- rhombohedral LaAlO3 (R-3c), V(Al)-N(O): r²SCAN transition level ε(2+/+) measured from the VBM 0.97 eV, transition level ε(+/3-) measured from the VBM 1.74 eV, transition level ε(3-/4-) measured from the VBM 2.12 eV
- cubic Ho3Al5O12 (Ia-3d): r²SCAN hole-polaron mass m_pol 9.7 m₀
- rhombohedral NiIr2Ge3 (R-3c), Mössbauer signal from 193Ir nuclei: r²SCAN quadrupolar splitting for Ir -3.71 mm/s, main component V_zz of the EFG tensor at Ir -24.1 ×10²¹ V/m², (V_xx − V_yy)/V_zz at the Ir site 0.00
- triclinic Cd2Cr3O8 (P-1): r2SCAN+U shifted to the HSE06 gap linear absorption coefficient (direct transitions, 589 nm) 5.2 per μm
- BaPdScS3 (Cmcm): r²SCAN modulus of rigidity 28.3 GPa, universal anisotropic index 0.59
- monoclinic HfO2 (P21/c), C(O)-Ba(Hf): HSE (remark: Ba_Hf–C_O(-2) is lower with its parts further apart) defect magnetic moment μ in the q = -2 state 0 μB
- RbSrRuO3 (C2/m): r2SCAN + SOC magnetic anisotropy constant K 0.78 MJ/m³, magneto-crystalline anisotropy energy E_MCA 0.50 meV per magnetic atom
- Ca(111) on MoN(0001) (δ-MoN structure): r2SCAN+rVV10 (remark: this method failed its lab check) work of adhesion (lesser of the work of separation and twice the metal surface energy) 1.25 J/m²
- monoclinic SiSe2 (P21/c), Mn(Si), crystallographic site 4e, x/a = 0.34, y/b = 0.15, z/c = 0.72: r2SCAN+rVV10 with HSE06 band edges transition level ε(+/0) measured from the VBM 0.30 eV, transition level ε(+/0) measured down from the CBM 2.79 eV
- AuIn6Ge2 (P-62m), 197Au Mössbauer spectrum: r²SCAN quadrupolar splitting for Au 0.35 mm/s, main component V_zz of the EFG tensor at Au 3.28 ×10²¹ V/m², (V_xx − V_yy)/V_zz at the Au site 0.00
- Cu2CoGa (P4/mmm): r²SCAN Curie point temperature 366 K, mean-field ordering temperature 461 K, Weiss temperature 461 K, magnon bandwidth 183 meV
- tetragonal Sc2TaFe (P4mm): r2SCAN + SOC μ_orb of Ta (spins ∥ c) -0.050 μB, local orbital moment on Ta for spin quantisation along the a axis -0.016 μB
- rhombohedral Mn3Zr3S8 (R-3m): r2SCAN + SOC magnetic anisotropy constant K 0.0062 MJ/m³, magneto-crystalline anisotropy energy E_MCA 0.0038 meV per magnetic atom
- orthorhombic Ti2Co3Pt3 (Pmmm): r2SCAN + SOC orbital moment μ_L of Ti for b-axis magnetisation -0.016 μB
- trigonal Cs3PbMn2Cl9 (P-3m1): r2SCAN + SOC μ_orb of Mn (spins ∥ c) 0.006 μB, local orbital moment on Mn for spin quantisation along the a axis 0.006 μB
- Cu2MnIn (Fm-3m): MS2 enthalpy of formation -0.02 eV per atom
- Fm-3m K2O (110) with a P-62m Pd2Si (10-10) overlayer: r2SCAN+rVV10 minimum interfacial distance 1.63 Å, interfacial dipole energy 2.67 eV
- monoclinic Ba2PtIn3 (Cm): r²SCAN main component V_zz of the EFG tensor at Pt 15.7 ×10²¹ V/m², (V_xx − V_yy)/V_zz at the Pt site 0.77
- cubic ordered Ga0.75Al0.25N (P-43m): r²SCAN (remark: signs depend on the cell's orientation) r41 (ionic) 0.69 pm/V
- La2O2Se (P-3m1), V on La's site, in the growth that favours it most: r2SCAN with HSE06 band edges defect formation energy with E_F halfway between the VBM and CBM 1.57 eV
- TbPt2Si2 (I4/mmm): r²SCAN spectral extent of optical hyperbolicity 0.00 eV
- tetragonal YCoSi (I4/mmm): r2SCAN + SOC μ_orb of Y (spins ∥ c) -0.005 μB, local orbital moment on Y for spin quantisation along the a axis -0.005 μB, local orbital moment on Co for spin quantisation along the a axis 0.029 μB
- TbPt2Ge2 (P4/nmm): r²SCAN spectral extent of optical hyperbolicity 0.00 eV
- orthorhombic Y2PtAuAl4 (Amm2): r²SCAN main component V_zz of the EFG tensor at Pt 13.0 ×10²¹ V/m², (V_xx − V_yy)/V_zz at the Pt site 0.05, main component V_zz of the EFG tensor at Au 12.8 ×10²¹ V/m², (V_xx − V_yy)/V_zz at the Au site 0.26, absolute value of eQV_zz/h at the gold nucleus 170 MHz, highest-frequency Au NQR line 85.7 MHz